DFT results

## cubic Sc₃Te₄ [I4̄3d]
r²SCAN results
lowest optical phonon at the zone centre (negative if imaginary): -101.3 cm⁻¹

## tetragonal Au₂NiSn [P4/mmm]
optB86b-vdW results
lowest optical phonon at the zone centre (negative if imaginary): 21.46 cm⁻¹

## orthorhombic NbRu₄Al₃ [Cmmm]
PET-MAD-S 1.6 (machine-learned potential) results
lowest optical phonon at the zone centre (negative if imaginary): 138.3 cm⁻¹

## hexagonal La2O2S [P-3m1], +3% biaxial strain in the (0001) plane
PBEsol results
lowest optical phonon at the zone centre (negative if imaginary): 102.4 cm⁻¹

## tetragonal ordered Ba₁.₅Ca₀.₅Ti₂O₅ [I4/mmm]
MACE-MPA-0 (machine-learned potential) results
lowest optical phonon at the zone centre (negative if imaginary): -107.0 cm⁻¹

## Lu3ZrAs4 [Cmmm]
r²SCAN results
lowest optical phonon at the zone centre (negative if imaginary): 79.25 cm⁻¹

## hexagonal Mg₃La₃NiPd₂ [P6̄2m]
PET-OMat-S (machine-learned potential) results
lowest optical phonon at the zone centre (negative if imaginary): 75.58 cm⁻¹

## rhombohedral Ti₃Ru₄Zn [R3̄m]
PBEsol results
lowest optical phonon at the zone centre (negative if imaginary): 138.5 cm⁻¹

## monoclinic C₈H₁₈N₂O₄ [C2/m], P = 1 GPa
HSE06+D3(BJ) results
lowest optical phonon at the zone centre (negative if imaginary): -118.2 cm⁻¹

## ZrVCu2Pb4 [P4mm]
PET-OMat-S (machine-learned potential) results
lowest optical phonon at the zone centre (negative if imaginary): 21.58 cm⁻¹

## TiSn2TaO6 [Fm-3m]
PBEsol results
lowest optical phonon at the zone centre (negative if imaginary): -116.1 cm⁻¹
reflectance at 589 nm: 16.42 %
refractive index at 589 nm: 2.350
extinction coefficient at 589 nm: 0.158
refractive index at 193 nm: 1.642
extinction coefficient at 193 nm: 1.948

## orthorhombic Y₂FeNiGe₄ [Amm2]
SevenNet-0 (machine-learned potential) results
lowest optical phonon at the zone centre (negative if imaginary): -26.10 cm⁻¹

## trigonal Ta₂HfSiC₄ [P3m1]
PBEsol results
lowest optical phonon at the zone centre (negative if imaginary): 71.80 cm⁻¹

## orthorhombic GdCoAl₄ [Cmcm]
PET-OMat-S (machine-learned potential) results
lowest optical phonon at the zone centre (negative if imaginary): 96.27 cm⁻¹

## cubic Zr₃Rh [Pm3̄n]
r²SCAN results
lowest optical phonon at the zone centre (negative if imaginary): 78.07 cm⁻¹

## MoCoGaC [P-6m2]
PET-OMat-S (machine-learned potential) results
lowest optical phonon at the zone centre (negative if imaginary): 77.60 cm⁻¹

## rhombohedral Rh₃Cu₂ [R3̄m]
PET-OMAD-S (machine-learned potential) results
lowest optical phonon at the zone centre (negative if imaginary): 84.21 cm⁻¹

## rhombohedral ordered Al₀.₂Ga₀.₈Sb₀.₆As₀.₄ [R3m]
PET-OMat-S (machine-learned potential) results
lowest optical phonon at the zone centre (negative if imaginary): 34.45 cm⁻¹

## rhombohedral Sn₆Ge₃Si₅ [R3m]
PET-OMAD-S (machine-learned potential) results
lowest optical phonon at the zone centre (negative if imaginary): 26.88 cm⁻¹

## KFeTa2O6 [Fm-3m]
MACE-MPA-0 (machine-learned potential) results
remark: not the ground state
lowest optical phonon at the zone centre (negative if imaginary): -147.1 cm⁻¹

## monoclinic ordered YSc₀.₅Al₀.₅N₂ [C2/m]
PET-OMat-S+D3(BJ) (machine-learned potential) results
lowest optical phonon at the zone centre (negative if imaginary): 109.3 cm⁻¹

## rhombohedral Sr₈TiRuO₁₂ [R3̄]
MACE-MPA-0 (machine-learned potential) results
lowest optical phonon at the zone centre (negative if imaginary): 72.88 cm⁻¹

## tetragonal ordered Zn₀.₆Mg₀.₄S₀.₈Se₀.₂ [I4̄m2]
SevenNet-l3i5+D3(BJ) (machine-learned potential) results
lowest optical phonon at the zone centre (negative if imaginary): 52.26 cm⁻¹

## BeHg3S2Se2 [R3m]
PET-MAD-S 1.6+D3(BJ) (machine-learned potential) results
lowest optical phonon at the zone centre (negative if imaginary): 16.49 cm⁻¹

## rhombohedral MoPF₆ [R3̄]
MACE-MPA-0 (machine-learned potential) results
remark: doubtful: it relaxed to a cell whose proportions differ from the given one's by over 8%
lowest optical phonon at the zone centre (negative if imaginary): 48.64 cm⁻¹

## rhombohedral Cd₅Mg₂S₆Se [R3m]
PET-OMat-S+D3(BJ) (machine-learned potential) results
lowest optical phonon at the zone centre (negative if imaginary): 22.85 cm⁻¹

## HfSiO4 [F-43m]
PBEsol results
lowest optical phonon at the zone centre (negative if imaginary): 49.42 cm⁻¹

## hexagonal Ta₃Co₂Ga₃ [P6̄2m]
PET-OMat-S (machine-learned potential) results
lowest optical phonon at the zone centre (negative if imaginary): 93.85 cm⁻¹

## Mo4HfSiN2 [P-6m2]
PBEsol results
lowest optical phonon at the zone centre (negative if imaginary): 38.62 cm⁻¹

## orthorhombic In₂SiO₅ [Pnma]
MACE-MPA-0 (machine-learned potential) results
lowest optical phonon at the zone centre (negative if imaginary): 42.17 cm⁻¹

## Sc4Ag2AuAl [R-3m]
HSE06 results
lowest optical phonon at the zone centre (negative if imaginary): 44.94 cm⁻¹

## trigonal CsKSnF₆ [P312]
SevenNet-l3i5 (machine-learned potential) results
lowest optical phonon at the zone centre (negative if imaginary): 30.46 cm⁻¹